| Formula | Symmetry | System | Theory | Result |
|---|---|---|---|---|
| LaNiAl | P-62m, #189 | +1.6% biaxial strain parallel to (0001) | r²SCAN | volume per atom 20.3 Å³ per atom |
| Sn4HgSeTe4 | I4mm, #107 | - | GGA-PBEsol | ΔHf -0.27 eV per atom |